## tetragonal Hf2NbN3 (I4/mmm, tetragonal), spin polarization neglected
DFT-r2SCAN results
density: 11.99 g/cm³
cohesive energy: 7.28 eV/atom
states at Fermi level: 0.30 per eV per atom

## tetragonal LiHf4Cu2Si4P2Se2Cl (I4/mmm, tetragonal)
r2SCAN+rVV10 results
density: 7.51 g/cm³
cohesive energy: 5.39 eV/atom
states at Fermi level: 0.161 per eV per atom

## ZnBeS2 (Pca21)
DFT-r2SCAN results
density: 3.42 g/cm³
energy above competing phases: 13 meV/atom
cohesive energy: 3.88 eV/atom

## trigonal Hg3GaAsTeF4 (P3m1, trigonal)
r2SCAN+rVV10 results
density: 7.48 g/cm³
cohesive energy: 2.90 eV/atom

## cubic CuTi15C6N10 (Im-3m, cubic), spin polarization neglected
DFT-r2SCAN results
density: 5.30 g/cm³
cohesive energy: 6.69 eV/atom
states at Fermi level: 0.319 per eV per atom

## hexagonal TiTaPd6 (P63/mmc, hexagonal)
DFT-r2SCAN results
density: 12.00 g/cm³
energy above competing phases: 22 meV/atom
cohesive energy: 5.20 eV/atom
states at Fermi level: 0.36 per eV per atom

## orthorhombic Sc4RuCl6 (Pbam, orthorhombic)
r2SCAN+rVV10 results
density: 2.98 g/cm³
energy above competing phases: 41 meV/atom
cohesive energy: 4.82 eV/atom

## Si3As2H6 (I-43m)
DFT-r2SCAN results
density: 1.91 g/cm³
energy above competing phases: 24 meV/atom
cohesive energy: 3.09 eV/atom

## Ti5CN3 (R3)
DFT-r2SCAN results
density: 5.08 g/cm³
energy above competing phases: 33 meV/atom
cohesive energy: 6.64 eV/atom
states at Fermi level: 0.46 per eV per atom

## monoclinic YAgHfTe4 (P2/m, monoclinic)
r2SCAN+rVV10 results
density: 6.80 g/cm³
energy above competing phases: 65 meV/atom
cohesive energy: 4.43 eV/atom

## trigonal NaLi2Mg2Hf4B10 (P3m1, trigonal)
DFT-r2SCAN results
density: 6.26 g/cm³
cohesive energy: 5.71 eV/atom
states at Fermi level: 0.155 per eV per atom

## Ta2Nb3O11Cl2 (Amm2)
r2SCAN+D4 results
density: 5.23 g/cm³
energy above competing phases: 50 meV/atom
states at Fermi level: 0.17 per eV per atom